First-principles data

We ran SevenNet-0 (machine-learned potential) on FeNi5Pt [Imm2] and found that its E_form is -0.01 eV atom⁻¹.

When Sc2RhGa3 [No. 194] is calculated with optB88-vdW (remark: doubtful: it includes the strain energy of another functional's geometry), the E_form is -0.70 eV atom⁻¹.

When BaPd5Ga2 [No. 71] is calculated with PET-OMat-S (machine-learned potential), the E_form is -0.62 eV atom⁻¹.

When Sr2ZnReO6 [No. 87] is calculated with r2SCAN meta-GGA, the E_form is -2.39 eV atom⁻¹.